First-principles data

When Be on Ga's site next to O on As's site in zinc-blende GaAs in F-43m (charge -1, spin 1/2, about Cs symmetry, nucleus: As with 4 Ga at 2.44 to 2.46 Å, 2.46 Å from the atom with the most spin) is calculated with r²SCAN on HSE06 geometries (remark: this charge is never the stable one), the ⁷⁵As NQCC is 17.4 MHz and the Voronoi spin population of the atom is 0.062 electrons.